Computed values

compound & theory & remark & barrier for exchange with a surface atom [eV] \\
\hline
isolated Ru adatom on Cu(100) with 0.25 ML of Ru substituted into the surface layer & RPBE & not checked against measurements; the slab's magnetism may be an artefact; the added element's arrangement is assumed & 0.372 \\